{"compound": "quartz (SiO2)", "space_group": "P3_221", "system": "pair made of a F atom occupying an O lattice site and a vacancy on the Si sublattice, in its lowest form at each charge", "method": "r2SCAN", "remark": "not checked against measurements", "E(0/1-) - E_VBM [eV]": 2.75}
{"compound": "gas-phase dissociation Mo(C2Me2)(CO)4 → Mo(CO)4 + MeC≡CMe", "system": "C2Me2: 2-butyne", "method": "r2SCAN-D4//ωB97X-D3(BJ)", "remark": "not checked against measurements", "bond dissociation energy at 0 K [eV]": 1.77}
{"compound": "amorphous Al2O3 with 7.2 OH per nm²", "system": "reaction O-H* + Hf(OiPr)4 → O-Hf(OiPr)3* + iPrOH (Hf(OiPr)4 = tetraisopropoxohafnium), 2.22 nm² cell, gas at 10 Pa", "method": "transition-state theory on optB88-vdW//r2SCAN+rVV10", "remark": "r2SCAN+rVV10 missed its lab check on sticking probabilities; a higher saddle may lie on the way; an upper limit; includes a surface proton's move; no saddle was found; one patch of a glass that a learned potential made; the slab has a lower form", "base-10 logarithm of the per-site net rate in s⁻¹ at 150 °C, assuming no competing reactions": 4.1, "base-10 logarithm of the per-site net rate in s⁻¹ at 250 °C, assuming no competing reactions": 4.1, "base-10 logarithm of the per-site net rate in s⁻¹ at 350 °C, assuming no competing reactions": 4.0, "base-10 logarithm of the per-site net rate in s⁻¹ at 450 °C, assuming no competing reactions": 4.0}
{"compound": "gaseous CBr2⁺", "system": "doublet, cation of: dibromomethylene", "method": "ωB97X-D3(BJ)", "carbon–bromine distance (centre to ligand) [Å]": 1.738, "θ_Br-C-Br [°]": 137}
{"compound": "gas-phase dissociative ionization e⁻ + Hacac → CH3C(CH)OH + CH3CO⁺ + 2 e⁻", "system": "parent molecule: acetylacetone (enol)", "method": "r2SCAN-D4//ωB97X-D3(BJ)", "E_th (thermochemical, 0 K) [eV]": 11.67}
{"compound": "β-Ga2O3", "system": "Fe atom occupying a Ga lattice site, charge +1, spin 2, on the Ga site with 6 O at a mean 2.00 Å, about C1 symmetry, nucleus: O with 1 Fe at 1.87 Å and 2 Ga at 1.88 Å, 1.87 Å from the atom with the most spin", "method": "DD-PBE0 on HSE06 geometries", "remark": "the ground state is unsure", "¹⁷O isotropic hyperfine coupling constant [MHz]": -7.46, "¹⁷O anisotropic hfi parameter (A∥ − a)/2 [MHz]": -2.56, "¹⁷O C_Q [MHz]": 6.84, "spin density integrated over the atom's Voronoi cell [electrons]": 0.045}
{"compound": "4H-SiC", "system": "pair made of an O atom occupying a C lattice site and an O interstitial defect, 4H polytype, charge +2, Cs symmetry, local vibrational mode: the highest of 2, an asymmetric C-O-Si stretch", "method": "RPBE at r2SCAN's lattice", "harmonic vibrational frequency [cm-1]": 1128}
{"compound": "bixbyite In2O3", "space_group": "Ia-3", "system": "Al on In's site next to N on O's site, charge +1, on the In site with 6 O at 2.13 to 2.23 Å, atom: N with 1 O at 1.60 Å, 1 Al at 1.93 Å and 2 In at 2.30 Å, part of the defect", "method": "r2SCAN ΔSCF", "remark": "such values missed their lab check", "ΔE_B(N 1s) relative to N_O (q = -1) [eV]": 2.79, "N 1s BE shift due to initial-state effects, relative to the N-on-O defect at q = -1 [eV]": 2.34, "final-state screening term in ΔE_B(N 1s) relative to N_O(q = -1) [eV]": 0.45}
{"compound": "Cu", "space_group": "Fm-3m", "system": "cleavage through a sheet of interstitial H in the (111) plane, 36.17 H per nm² or 2 per primitive cell of the plane, neutral cell, cut between atomic planes 2.06 Å apart", "method": "r2SCAN", "remark": "not checked against measurements; the guests by themselves already part the crystal", "change in the work of rigid separation from the pure host value, per hydrogen atom [eV]": -0.52, "critical cleavage stress σ_c for rigid separation [GPa]": 0.91, "relative shift of the maximum traction from the pure-crystal value [%]": -95.9}
{"compound": "gaseous Cd(C8H20N2)(hfac)2 (C8H20N2 has SMILES CCN(C)CCN(C)CC)", "system": "from the crystal with space group P21/c, 4 formula units per primitive cell, an ordered model of a disordered crystal", "method": "rev-vdW-DF2", "permanent dipole moment [D]": 7.64, "mean distance between bonded cadmium and oxygen atoms [Å]": 2.302, "mean distance between bonded cadmium and nitrogen atoms [Å]": 2.412}
{"compound": "neutral B atom interacting with a neutral Nb atom in vacuum", "system": "lowest electronic state found", "method": "scalar-relativistic r2SCAN", "highest occupied molecular orbital energy at a separation of 0.9 Å [eV]": -2.90, "highest occupied molecular orbital energy at a separation of 1 Å [eV]": -2.98, "highest occupied molecular orbital energy at a separation of 1.1 Å [eV]": -4.10, "highest occupied molecular orbital energy at a separation of 1.2 Å [eV]": -4.05, "highest occupied molecular orbital energy at a separation of 1.3 Å [eV]": -3.99, "highest occupied molecular orbital energy at a separation of 1.4 Å [eV]": -3.90}
{"compound": "neutral Ca atom interacting with a neutral Nb atom in vacuum", "system": "lowest electronic state found, classical scattering by the repulsive part of the potential, by centre-of-mass energy", "method": "scalar-relativistic ωB97M-V", "remark": "not checked against measurements", "momentum-transfer cross section at 100 eV [Å²]": 4.08, "momentum-transfer cross section at 300 eV [Å²]": 2.48, "momentum-transfer cross section at 1000 eV [Å²]": 1.30, "momentum-transfer cross section at 3000 eV [Å²]": 0.629}
{"compound": "chlorinated monoclinic HfO2(-111), with 9.2 Cl per nm²", "system": "reaction Hf(SCH3)2* + 2 Cl* → Hf vacancy + HfCl2(SCH3)2(g) at a top Hf atom (originally bonded to 4 O and 3 Cl), 1.31 nm² cell", "method": "HSE06-D3(BJ)//r2SCAN+rVV10", "remark": "not checked against measurements; includes the strain of a crowded layer; may include a rearrangement of the surface", "energy to desorb the etch product [eV]": 2.97}
{"compound": "Si-Si scission by HF2⁻(aq) (Si model cluster: Si(OH)3-SiH2OH)", "system": "3 further explicit waters, etchant at 1 mol/L, associative path", "method": "ωB97M-V/SMD//B3LYP-D4", "remark": "this method missed its lab check", "electronic energy change from the isolated reactants to the product complex [kJ/mol]": -203.3}
{"compound": "free-electron attachment to vapor-phase TiF4(NH3) releasing one fluorine atom and leaving TiF3(NH3)⁻ as a loosely bound adduct of its fragments", "method": "PBE0-D3(BJ)//ωB97X-D3(BJ)", "remark": "not checked against measurements; a ground state's spin is unsure", "E_th (thermochemical, 0 K) [eV]": 5.20}
{"compound": "ion-pair dissociation of gaseous In(AsH3) into In⁻ and AsH3⁺ by electron impact", "method": "r2SCAN-D4//ωB97X-D3(BJ)", "remark": "not checked against measurements; an atom's spin-orbit lowering may be too small", "E_th (thermochemical, 0 K) [eV]": 9.39}
{"compound": "gas-phase reaction TiCp2Me2 + H2 → TiCpHMe2 + CpH", "method": "PBE0-D3(BJ)", "remark": "not checked against measurements", "enthalpy of activation at 298 K (one step, relative to separated reactants) [kJ/mol]": 197.2, "entropy of activation at 298 K and 1 bar (elementary step, from separated reactants) [J/(mol K)]": -89}
{"compound": "amorphous oxide with a metal composition of In:Ga:Zn = 1:3:2", "system": "O atom (bonded to 2 Ga and 1 Zn; 2.85 Å from the defect) at interstitial H (charge -1; as a hydroxyl; nearest metals Zn at 2.4 Å, In at 2.7 Å, In at 2.8 Å, Ga at 2.8 Å and Ga at 3.0 Å)", "method": "r2SCAN", "remark": "such values missed their lab check; a learned potential made the glass; it may ionize in a larger cell; metals trap two of the electrons, and in HSE06 such forms are almost never as stable as charge +1", "¹⁷O quadrupole coupling constant (C_Q) [MHz]": 5.58, "quadrupole asymmetry parameter η": 0.47}
{"compound": "gas-phase dissociative electron attachment e⁻ + Hmmp → CH3OCH2C(CH3)OH + CH3⁻", "system": "parent molecule: 1-methoxy-2-methyl-2-propanol", "method": "ωB97M-V//ωB97X-D3(BJ)", "remark": "not checked against measurements", "E_th (thermochemical, 0 K) [eV]": 3.57}
{"compound": "ZrO2, tetragonal, S.G. P42/nmc, N on 3.12% of anion sites, compensating O vacancies on 1.56% of O sites", "system": "clamped to the polar phase's (001) plane at -2% biaxial strain, in its own lowest orientation, Zr32O61N2 cell", "method": "PBEsol", "remark": "not checked against measurements", "mean optical dielectric constant": 5.71}
{"compound": "RuAl", "space_group": "Pm-3m", "system": "free-standing 1.12 nm thick (111) film, 13 atomic layers, both faces Al-terminated, with 6.5 Cl atoms/nm² adsorbed in an ordered layer on the top face, 300 K, current along [10-1], by projection on atomic spheres", "method": "r2SCAN", "relative contribution of atomic layer 6 from the top (ruthenium) to the ballistic conductance [%]": 14.7, "relative contribution of atomic layer 7 from the top (aluminum) to the ballistic conductance [%]": 0.3, "relative contribution of atomic layer 8 from the top (ruthenium) to the ballistic conductance [%]": 15.8, "relative contribution of atomic layer 9 from the top (aluminum) to the ballistic conductance [%]": 0.4, "relative contribution of atomic layer 10 from the top (ruthenium) to the ballistic conductance [%]": 14.5, "relative contribution of atomic layer 11 from the top (aluminum) to the ballistic conductance [%]": 0.5}
{"compound": "elementary step CH3OH* → CH3O* + H* at the Al/Sc-terminated (111) surface of Al3Sc", "method": "rev-vdW-DF2", "remark": "not checked against measurements", "ΔE_r (each adsorbed species calculated separately) [eV]": -1.29}
{"compound": "zinc-blende GaAs", "system": "O atom occupying an As lattice site", "method": "DD-RSH-CAM", "remark": "this method missed its lab check", "maximum stable charge state [e]": 1, "lower end of the stable charge-state range [e]": -1}
{"compound": "NiSi2", "space_group": "Fm-3m", "system": "free-standing 1.79 nm thick (100) film, 13 atomic layers, both faces Si-terminated, 300 K, current along [001]", "method": "RPBE on rescaled r2SCAN geometries", "remark": "not checked against measurements", "width-normalised Sharvin conductance G_Sh/W [G₀/nm]": 15.9, "area-normalized ballistic conductance [×10¹⁵ S/m²]": 0.673, "ballistic conductance per area normalized to the bulk value": 1.18, "CRTA conductivity divided by the bulk value at identical τ": 1.11}